Computed values

| compound | space group | method | result |
|---|---|---|---|
| ordered Mg0.5Zn0.5In | R-3m, rhombohedral | r2SCAN meta-GGA | magnitude of the Zn quadrupole coupling constant 11.6 MHz; highest zero-field quadrupole resonance frequency of the Zn nuclei 3.47 MHz; Vzz(In) -13.1 ×10²¹ V/m²; ηQ(In) 0.00; magnitude of the In quadrupole coupling constant 245 MHz; highest zero-field quadrupole resonance frequency of the In nuclei 40.9 MHz |
| As1 Cu1 P1 | P21/c, monoclinic | r2SCAN meta-GGA | magnitude of the As quadrupole coupling constant 173 MHz; highest zero-field quadrupole resonance frequency of the As nuclei 92.4 MHz; Vzz(P) -7.89 ×10²¹ V/m²; ηQ(P) 0.19 |
| SrCrZr2N4 | Cmcm | r2SCAN meta-GGA | magnitude of the Cr quadrupole coupling constant 10.7 MHz; highest zero-field quadrupole resonance frequency of the Cr nuclei 5.35 MHz; Vzz(Zr) 2.91 ×10²¹ V/m²; ηQ(Zr) 0.57; magnitude of the Zr quadrupole coupling constant 12.4 MHz; highest zero-field quadrupole resonance frequency of the Zr nuclei 3.52 MHz |
| W2Mn2Fe2GaAl | P-4m2 | r2SCAN meta-GGA | magnitude of the Al quadrupole coupling constant 0.838 MHz; highest zero-field quadrupole resonance frequency of the Al nuclei 0.251 MHz |
| LiCmTiO4 | P4/nmm, tetragonal | r2SCAN meta-GGA | magnitude of the Ti quadrupole coupling constant 17.7 MHz; highest zero-field quadrupole resonance frequency of the Ti nuclei 3.79 MHz |
| LaInAl | Immm | r2SCAN meta-GGA | magnitude of the In quadrupole coupling constant 46.1 MHz; highest zero-field quadrupole resonance frequency of the In nuclei 7.22 MHz; Vzz(Al) -0.67 ×10²¹ V/m²; ηQ(Al) 0.59; magnitude of the Al quadrupole coupling constant 2.39 MHz; highest zero-field quadrupole resonance frequency of the Al nuclei 0.676 MHz |
| ordered Cs0.5K0.5CdF3 | P4/mmm, tetragonal | r2SCAN meta-GGA | magnitude of the K quadrupole coupling constant 0.125 MHz; highest zero-field quadrupole resonance frequency of the K nuclei 0.062 MHz; Vzz(Cd) -0.144 ×10²¹ V/m²; ηQ(Cd) 0.00 |
| Ca2 Mg1 Sr5 | Pbam, orthorhombic | r2SCAN meta-GGA | magnitude of the Mg quadrupole coupling constant 2.73 MHz; highest zero-field quadrupole resonance frequency of the Mg nuclei 0.806 MHz |
| C5H9NO3S | P-1, triclinic | r2SCAN+rVV10 | magnitude of the S quadrupole coupling constant 38.1 MHz; highest zero-field quadrupole resonance frequency of the S nuclei 21.1 MHz |
| Sr2TiPd3Sb4 | P-4m2 | r2SCAN meta-GGA | magnitude of the Ti quadrupole coupling constant 1.34 MHz; highest zero-field quadrupole resonance frequency of the Ti nuclei 0.286 MHz |
| Mg1 Pd1 Si1 | P21/c, monoclinic | r2SCAN meta-GGA | magnitude of the Pd quadrupole coupling constant 34.7 MHz; highest zero-field quadrupole resonance frequency of the Pd nuclei 9.47 MHz; Vzz(Si) 2.33 ×10²¹ V/m²; ηQ(Si) 0.22 |
| Ni1 Rh1 Sc2 | P4/mmm, tetragonal | r2SCAN meta-GGA | magnitude of the Ni quadrupole coupling constant 1.58 MHz; highest zero-field quadrupole resonance frequency of the Ni nuclei 0.792 MHz; Vzz(Rh) 2.20 ×10²¹ V/m²; ηQ(Rh) 0.00 |